Calculated properties

## ReRh (space group Pnma)
r²SCAN results
r2SCAN square-wire resistivity ρ (w = 8 nm, T = 300 K): 22.5 μΩ·cm